Relaxed structures from a DFT study of Fe on B's site at the As core of the 30° Shockley partial in BAs (F-43m)

They can include metastable forms and reference structures, such as a clean host or a free molecule. Learned potentials proposed many of the starting structures, and made any amorphous part.

The defect in the dipole's cell (As288B287Fe, charge -2, net moment 3 μB), relaxed in r2SCAN:
576
Lattice="18.0959 -16.6167 0.8433 17.1672 16.6167 -0.6945 0 0 13.5337" pbc="T T T"
As 10.551 7.948 -0.276
B 12.527 8.636 -0.175
B 24.256 8.636 -0.202
B 14.554 3.092 -0.074
As 14.519 5.17 -0.125
As 20.396 5.176 -0.093
B 16.477 5.86 -0.096
B 22.335 5.875 -0.135
As 16.461 7.933 -0.106
As 22.316 7.935 -0.141
B 18.416 8.62 -0.097
As 12.545 10.719 -0.149
As 18.422 10.692 -0.07
B 14.521 11.398 -0.083
B 20.371 11.377 -0.085
As 18.507 2.411 -0.026
B 20.441 3.108 -0.049
As 20.394 13.449 -0.023
As 14.569 13.473 -0.013
B 16.542 14.166 0.016
B 12.78 0.301 0.082
B 18.596 0.339 0.062
B 22.656 -2.406 0.22
As 10.896 -0.473 0.188
B 10.959 -2.519 0.297
As 24.71 -5.85 0.374
B 9.05 -5.302 0.419
As 9.047 -3.282 0.43
As 26.687 -3.016 0.419
As 7.088 -5.939 0.511
B 26.683 -5.128 0.466
B 5.161 -2.48 0.634
B 28.707 -2.373 0.775
As 5.164 -0.378 0.803
B 3.296 0.348 0.865
As 34.763 -0.357 0.983
B 32.851 0.351 1.025
As 3.538 2.43 1.016
B 5.549 3.107 1.082
As 28.853 -0.295 1.158
As 5.594 5.188 1.156
B 29.114 3.185 1.299
As 29.14 5.233 1.327
B 7.577 5.868 1.309
B 25.251 5.912 1.448
B 9.565 8.663 1.381
As 9.64 2.327 1.45
As 27.18 2.523 1.489
B 11.594 3.073 1.537
As 11.556 5.156 1.477
As 23.321 5.194 1.543
B 13.522 5.858 1.547
As 13.513 7.939 1.534
As 25.24 7.959 1.458
As 15.568 2.405 1.646
As 21.434 2.421 1.643
B 23.359 3.128 1.583
As 17.467 5.171 1.605
B 19.414 5.862 1.599
As 19.394 7.929 1.59
B 15.479 8.626 1.581
B 21.34 8.619 1.564
As 15.491 10.702 1.61
As 21.34 10.68 1.587
B 17.454 11.39 1.632
B 21.534 0.35 1.725
B 17.514 3.1 1.651
As 17.492 13.464 1.698
B 19.446 14.16 1.695
B 17.748 -13.477 1.849
As 8.056 -0.577 1.814
As 13.76 -0.367 1.79
As 19.604 -0.35 1.755
As 25.399 -0.293 1.751
B 9.891 0.267 1.826
B 15.687 0.333 1.766
As 15.79 -14.175 1.858
As 17.799 -11.405 1.909
B 19.762 -10.715 1.925
As 19.781 -8.64 1.948
B 15.869 -7.948 1.946
As 15.854 -5.88 1.933
B 17.8 -5.187 1.92
As 17.755 -3.116 1.869
B 13.842 -2.442 1.886
B 19.699 -2.421 1.866
B 13.916 -10.701 1.961
As 13.922 -8.64 1.979
B 21.745 -7.95 1.988
As 21.739 -5.871 1.97
B 11.958 -5.235 2.007
B 23.701 -5.17 2.03
As 11.924 -3.181 1.967
As 23.668 -3.091 1.961
B 25.62 -2.355 2.019
As 25.691 -8.655 2.133
B 10.026 -7.985 2.086
As 10.019 -5.939 2.097
B 8.066 -2.58 2.125
As 27.677 -5.854 2.203
B 6.115 -5.257 2.229
B 27.167 0.571 2.175
As 6.125 -3.205 2.274
B 29.663 -5.192 2.374
As 29.705 -3.113 2.451
B 31.708 -2.441 2.531
As 2.353 -0.361 2.531
B 6.315 0.303 2.456
B 0.443 0.347 2.569
As 31.9 -0.356 2.702
B 30.025 0.349 2.78
As 6.55 2.376 2.769
As 30.08 2.452 2.931
As 8.576 5.131 3.036
B 28.17 5.921 3.042
B 8.581 3.015 3.055
B 26.208 3.288 3.142
As 26.208 5.291 3.137
B 10.552 5.848 3.134
As 10.552 7.948 3.107
B 22.343 5.874 3.247
As 22.322 7.936 3.242
B 12.526 8.635 3.21
B 24.267 8.627 3.181
As 12.542 10.721 3.237
As 12.614 2.39 3.281
As 24.326 2.459 3.278
B 14.568 3.095 3.314
B 20.45 3.107 3.332
As 14.521 5.169 3.259
As 20.403 5.176 3.289
B 16.478 5.861 3.287
As 16.463 7.934 3.277
B 18.419 8.624 3.285
As 18.427 10.696 3.312
B 14.518 11.398 3.305
B 20.381 11.385 3.297
B 18.621 0.34 3.441
B 24.362 0.37 3.389
As 18.515 2.412 3.354
As 14.561 13.474 3.379
As 20.415 13.459 3.355
B 16.534 14.166 3.407
As 18.697 -14.179 3.532
B 16.768 -2.427 3.549
As 10.811 -0.401 3.542
As 16.691 -0.354 3.459
As 22.48 -0.335 3.454
B 12.746 0.319 3.465
B 14.848 -13.468 3.578
B 20.674 -13.479 3.556
As 14.882 -11.401 3.631
As 20.732 -11.406 3.619
B 16.832 -10.71 3.611
As 16.845 -8.64 3.633
B 18.799 -7.949 3.635
As 18.787 -5.877 3.621
B 14.875 -5.196 3.627
B 20.741 -5.185 3.641
As 14.833 -3.126 3.577
As 20.697 -3.113 3.583
B 10.93 -2.472 3.648
B 22.642 -2.404 3.606
B 22.71 -10.724 3.677
As 22.733 -8.64 3.697
B 12.951 -7.962 3.688
As 12.939 -5.906 3.68
As 11.007 -8.653 3.753
B 24.706 -7.945 3.789
As 24.711 -5.85 3.757
B 9.036 -5.249 3.807
B 26.688 -5.135 3.846
As 9.016 -3.189 3.814
As 26.701 -3.03 3.796
As 7.092 -5.934 3.896
B 5.2 -2.475 4.01
B 27.227 0.566 3.999
B 28.734 -2.391 4.136
As 5.32 -0.385 4.138
B 3.395 0.338 4.205
As 34.737 -0.357 4.397
As 28.983 -0.318 4.419
B 32.819 0.35 4.442
As 3.557 2.426 4.388
B 5.561 3.102 4.457
As 5.599 5.184 4.532
B 29.133 3.192 4.65
As 27.213 2.514 4.72
As 29.146 5.236 4.701
B 7.585 5.853 4.684
B 9.565 8.664 4.764
As 9.623 2.347 4.857
B 11.595 3.077 4.927
As 11.557 5.161 4.863
As 23.32 5.197 4.936
B 13.525 5.86 4.931
B 25.251 5.917 4.861
As 13.515 7.939 4.916
As 25.241 7.964 4.862
B 21.342 8.621 4.946
As 25.524 -0.278 5.011
As 15.58 2.409 5.028
As 21.432 2.422 5.035
B 17.522 3.103 5.032
B 23.355 3.131 4.974
As 17.471 5.173 4.987
B 19.417 5.864 4.98
As 19.397 7.932 4.972
B 15.482 8.626 4.964
As 15.496 10.701 4.992
As 21.342 10.683 4.971
B 17.46 11.391 5.014
B 15.697 0.337 5.128
B 21.52 0.35 5.132
As 17.503 13.465 5.077
B 19.463 14.162 5.072
B 17.743 -13.475 5.24
As 13.772 -0.363 5.151
As 19.601 -0.349 5.155
B 9.809 0.291 5.207
As 15.782 -14.176 5.251
As 17.796 -11.404 5.295
B 13.921 -10.703 5.341
B 19.759 -10.712 5.31
As 19.78 -8.636 5.332
B 15.871 -7.949 5.33
As 15.857 -5.882 5.317
B 17.802 -5.188 5.304
As 11.921 -3.15 5.328
As 17.757 -3.118 5.253
As 23.68 -3.076 5.338
B 13.847 -2.437 5.26
B 19.699 -2.422 5.252
As 13.927 -8.646 5.363
B 21.745 -7.945 5.372
As 21.742 -5.865 5.352
B 11.955 -5.219 5.373
B 23.706 -5.158 5.41
B 25.645 -2.342 5.382
As 25.694 -8.66 5.51
B 10.027 -7.982 5.462
As 10.021 -5.935 5.466
As 27.674 -5.851 5.588
B 6.117 -5.254 5.615
B 8.05 -2.555 5.561
As 6.123 -3.203 5.668
B 29.656 -5.187 5.763
As 29.691 -3.102 5.847
B 31.687 -2.434 5.922
As 8.058 -0.553 5.904
As 2.409 -0.36 5.886
B 0.492 0.347 5.93
B 6.246 0.327 5.872
As 31.799 -0.342 6.117
B 29.852 0.383 6.203
As 6.534 2.393 6.164
As 30.03 2.464 6.322
As 8.573 5.145 6.423
B 28.176 5.908 6.423
B 8.578 3.034 6.457
B 26.269 3.118 6.513
As 26.243 5.201 6.513
B 10.553 5.855 6.518
As 10.553 7.952 6.489
As 14.529 5.177 6.643
B 22.338 5.879 6.632
As 22.321 7.941 6.626
B 12.529 8.637 6.592
B 24.261 8.643 6.564
As 12.546 10.72 6.617
B 24.513 0.382 6.738
As 12.633 2.402 6.663
As 18.513 2.413 6.739
As 24.348 2.442 6.654
B 14.582 3.104 6.695
B 20.446 3.111 6.717
As 20.4 5.18 6.673
B 16.484 5.866 6.67
As 16.466 7.938 6.66
B 18.421 8.626 6.669
As 18.428 10.697 6.696
B 14.522 11.398 6.683
B 20.381 11.386 6.681
As 20.41 13.458 6.741
As 16.688 -0.353 6.835
As 22.561 -0.335 6.817
B 12.809 0.33 6.824
B 18.609 0.341 6.821
As 14.57 13.473 6.754
B 16.544 14.167 6.782
As 18.711 -14.178 6.91
B 20.685 -13.481 6.933
B 16.766 -2.427 6.929
As 10.903 -0.377 6.866
B 14.824 -13.473 6.967
As 14.873 -11.403 7.018
As 20.737 -11.407 6.997
B 16.827 -10.712 6.997
As 16.844 -8.64 7.018
B 18.799 -7.948 7.02
As 18.789 -5.875 7.005
B 14.873 -5.196 7.007
B 20.745 -5.182 7.025
As 14.831 -3.126 6.958
As 20.704 -3.108 6.966
B 10.946 -2.469 7.021
B 22.656 -2.405 6.986
B 22.713 -10.725 7.056
As 11.002 -8.654 7.136
As 22.734 -8.639 7.077
B 12.949 -7.964 7.063
As 12.935 -5.904 7.052
As 24.708 -5.844 7.135
B 24.704 -7.937 7.164
B 9.057 -5.289 7.185
B 26.682 -5.125 7.231
As 9.052 -3.263 7.189
As 26.687 -3.014 7.185
As 7.095 -5.929 7.279
B 5.186 -2.468 7.397
B 28.706 -2.372 7.541
As 5.254 -0.367 7.544
B 3.356 0.348 7.611
As 34.767 -0.356 7.748
B 32.852 0.352 7.791
As 3.549 2.434 7.777
As 28.851 -0.294 7.926
B 5.554 3.112 7.852
As 5.596 5.196 7.917
B 29.113 3.185 8.066
As 29.14 5.233 8.095
B 7.575 5.894 8.054
B 9.566 8.671 8.144
As 9.651 2.379 8.234
As 11.567 5.176 8.245
B 25.252 5.915 8.215
As 25.242 7.963 8.225
As 27.18 2.524 8.257
B 11.614 3.098 8.306
As 23.322 5.196 8.31
B 13.532 5.87 8.314
As 13.518 7.947 8.3
B 15.483 8.632 8.347
B 21.345 8.625 8.33
As 15.583 2.412 8.414
As 21.435 2.422 8.41
B 17.524 3.106 8.417
B 23.359 3.129 8.35
As 17.473 5.176 8.372
B 19.419 5.867 8.365
As 19.399 7.935 8.357
As 15.495 10.706 8.376
As 21.347 10.688 8.354
B 17.458 11.394 8.397
As 13.803 -0.359 8.53
As 19.604 -0.349 8.522
As 25.398 -0.292 8.519
B 9.951 0.322 8.521
B 15.715 0.338 8.506
B 21.535 0.351 8.492
As 17.499 13.468 8.462
B 19.456 14.162 8.457
As 15.791 -14.175 8.626
B 17.749 -13.476 8.616
As 17.756 -3.115 8.636
B 13.851 -2.436 8.643
B 19.7 -2.421 8.632
As 17.799 -11.404 8.676
B 13.916 -10.701 8.728
B 19.762 -10.714 8.692
As 13.923 -8.64 8.746
As 19.781 -8.639 8.715
B 15.869 -7.947 8.713
As 15.855 -5.88 8.7
As 21.739 -5.871 8.737
B 11.96 -5.226 8.747
B 17.801 -5.186 8.687
As 11.927 -3.165 8.707
As 23.667 -3.09 8.728
As 8.129 -0.543 8.666
B 21.745 -7.949 8.755
B 23.7 -5.169 8.796
B 25.619 -2.355 8.786
As 25.689 -8.639 8.883
B 10.027 -7.977 8.852
As 10.021 -5.927 8.864
B 8.08 -2.553 8.889
B 27.166 0.571 8.943
As 27.678 -5.848 8.967
B 6.124 -5.245 8.997
As 6.139 -3.19 9.043
B 29.665 -5.189 9.14
As 29.705 -3.111 9.217
B 6.361 0.326 9.236
B 31.708 -2.439 9.296
As 2.38 -0.36 9.282
B 0.461 0.348 9.324
As 31.9 -0.355 9.467
B 30.025 0.35 9.546
As 6.561 2.405 9.537
As 30.08 2.453 9.698
B 8.569 3.131 9.793
As 8.565 5.196 9.771
B 28.169 5.924 9.808
B 26.207 3.289 9.908
As 26.208 5.292 9.903
B 10.556 5.873 9.896
As 10.556 7.963 9.871
B 24.269 8.632 9.947
As 12.628 2.404 10.046
As 24.325 2.46 10.046
As 14.528 5.18 10.028
B 22.343 5.876 10.014
As 16.466 7.939 10.044
As 22.323 7.938 10.009
B 12.531 8.646 9.977
As 12.545 10.728 10.003
As 18.514 2.413 10.124
B 14.575 3.106 10.079
B 20.45 3.108 10.1
As 20.403 5.177 10.057
B 16.483 5.867 10.053
B 18.42 8.626 10.052
As 18.428 10.698 10.078
B 14.521 11.402 10.071
B 20.381 11.386 10.064
As 14.564 13.477 10.144
As 20.415 13.459 10.121
As 10.953 -0.399 10.175
As 16.686 -0.353 10.225
As 22.477 -0.335 10.223
B 12.829 0.33 10.184
B 18.617 0.341 10.208
B 24.361 0.37 10.157
B 16.537 14.167 10.171
As 18.702 -14.178 10.295
B 14.848 -13.466 10.345
B 20.678 -13.48 10.32
As 14.831 -3.123 10.343
B 16.767 -2.425 10.314
As 14.882 -11.398 10.399
As 20.735 -11.407 10.384
B 16.832 -10.709 10.378
B 22.712 -10.724 10.444
As 16.845 -8.638 10.4
B 12.949 -7.953 10.449
B 18.799 -7.948 10.403
As 12.935 -5.893 10.438
As 18.786 -5.876 10.389
B 14.874 -5.192 10.391
B 20.74 -5.185 10.409
As 20.696 -3.113 10.351
B 10.959 -2.467 10.384
B 22.642 -2.405 10.374
As 11.006 -8.649 10.519
As 22.734 -8.64 10.463
As 24.712 -5.851 10.523
B 24.707 -7.945 10.553
B 9.039 -5.224 10.574
B 26.689 -5.134 10.613
As 9.027 -3.151 10.595
As 26.702 -3.029 10.563
As 7.096 -5.926 10.664
B 5.2 -2.477 10.779
B 27.227 0.567 10.766
B 28.735 -2.39 10.903
As 5.318 -0.387 10.909
B 3.395 0.338 10.967
As 34.744 -0.356 11.155
As 28.984 -0.318 11.185
B 32.824 0.35 11.203
As 3.558 2.426 11.153
B 5.559 3.101 11.229
As 5.601 5.185 11.3
B 29.133 3.193 11.416
B 7.583 5.863 11.45
As 9.579 2.508 11.516
As 27.213 2.515 11.486
As 29.146 5.238 11.467
B 9.566 8.666 11.533
As 11.572 5.185 11.625
B 25.25 5.918 11.627
As 25.241 7.965 11.628
B 11.581 3.117 11.669
B 23.353 3.131 11.741
As 23.319 5.197 11.703
B 13.533 5.88 11.697
B 19.413 5.861 11.747
As 19.392 7.927 11.739
As 13.522 7.951 11.684
B 15.485 8.634 11.731
B 21.335 8.613 11.713
As 21.331 10.671 11.738
As 25.524 -0.278 11.778
As 15.572 2.407 11.797
As 21.43 2.422 11.803
B 17.516 3.101 11.801
As 17.467 5.171 11.755
As 15.498 10.706 11.759
B 17.46 11.393 11.78
As 17.502 13.466 11.843
B 19.458 14.161 11.838
As 13.762 -0.364 11.925
As 19.592 -0.349 11.926
Fe 9.726 0.28 11.911
B 15.687 0.334 11.902
B 21.514 0.349 11.901
As 15.784 -14.175 12.016
B 17.745 -13.476 12.005
As 17.753 -3.116 12.022
B 13.847 -2.437 12.027
B 19.696 -2.422 12.02
As 17.797 -11.404 12.061
B 13.92 -10.697 12.107
B 19.761 -10.713 12.077
As 13.924 -8.637 12.129
As 19.781 -8.637 12.099
B 15.869 -7.946 12.097
B 21.747 -7.947 12.139
As 15.853 -5.879 12.085
As 21.742 -5.867 12.12
B 11.954 -5.211 12.137
B 17.799 -5.186 12.071
As 11.92 -3.144 12.095
As 23.68 -3.079 12.106
B 25.645 -2.343 12.149
B 10.027 -7.978 12.227
As 10.021 -5.93 12.23
B 23.707 -5.163 12.178
As 25.693 -8.657 12.28
As 27.674 -5.851 12.356
B 6.1 -5.273 12.382
As 6.101 -3.23 12.441
B 8.011 -2.576 12.365
B 29.658 -5.186 12.53
As 29.693 -3.101 12.613
B 31.689 -2.433 12.688
As 2.398 -0.36 12.65
B 0.484 0.347 12.693
B 6.128 0.308 12.693
As 7.896 -0.585 12.768
As 31.802 -0.342 12.882
As 6.517 2.375 12.933
B 29.854 0.383 12.968
As 30.031 2.465 13.088
B 8.561 3.039 13.195
As 8.561 5.143 13.2
B 28.176 5.909 13.189
B 26.269 3.118 13.28
As 26.242 5.201 13.279
B 10.548 5.85 13.284
As 12.596 2.38 13.418
As 24.348 2.442 13.421
B 24.512 0.382 13.505
As 16.668 -0.355 13.615
As 22.56 -0.336 13.583
As 18.71 -14.179 13.676
B 14.825 -13.473 13.732
B 20.684 -13.483 13.699
As 14.824 -3.124 13.728
As 20.703 -3.108 13.732
B 16.76 -2.427 13.7
As 14.873 -11.402 13.783
As 20.738 -11.409 13.765
B 16.828 -10.711 13.762
B 22.715 -10.727 13.825
As 16.843 -8.639 13.784
As 22.735 -8.642 13.846
B 12.946 -7.957 13.833
B 18.799 -7.948 13.786
As 12.929 -5.895 13.825
As 18.788 -5.875 13.771
B 14.869 -5.193 13.776
B 20.744 -5.182 13.791
As 11.001 -8.653 13.902
B 24.707 -7.947 13.939
